InGaAlP3 (P3m1), on the lattice of InGaAlAs3; DFT-HSE06; computed E$_{gap}$: 1.34 eV
MoS$_2$, sheet, +2% in-plane biaxial strain; DFT-PBE; computed E$_{gap}$: 0.00 eV